Calculated properties

We ran r2SCAN with spin-orbit coupling on SrAs3 (C2/m) and found that its band gap calculated with r2SCAN including spin-orbit coupling is 0.00 eV.